GaRu3Ge2 [P6/mmm] (P6/mmm atomic arrangement with 30% mixed pairs) was studied in DFT (r2SCAN), where its volume equals 17 Å³/atom.
Al4Ni2PtTi [R3m] was studied in EAM (force field), where its elastic constant C11 equals 94.09 GPa, its elastic constant C12 equals 73.95 GPa, its elastic constant C13 equals 47.73 GPa, its elastic constant C33 equals 138.0 GPa and its elastic constant C44 equals -10.36 GPa.